Simulation summary

Q: What does HSE give for B2 YIn (Pm-3m)?
A: The calculated band gap is 0.0 eV.

Q: What does r²SCAN give for monoclinic Al2GaScN4 (Cm)?
A: The calculated band gap is 3.5 eV.

Task: estimate the HSE result for Cu2MnSiSe4 (I-42m) (+1.6% biaxial strain in the (001) plane).
Answer: calculated band gap 1.7 eV

Q: What does HSE give for CdHg2ZnS4 (Amm2)?
A: The calculated band gap is 1.3 eV.

Q: What does HSE give for tetragonal GaNb2Ta (P4/mmm)?
A: The calculated band gap is 0.0 eV.

Task: estimate the HSEsol+SOC result for tetragonal HfScSb (P4/nmm).
Answer: calculated band gap 0.0 eV

Task: estimate the B1WC result for rhombohedral PtBaF (R-3m).
Answer: calculated band gap 1.1 eV

Q: What does HSE give for rhombohedral Al3B2As5 (R3m) (-1.2% (10-10) biaxial strain)?
A: The calculated band gap is 1.1 eV.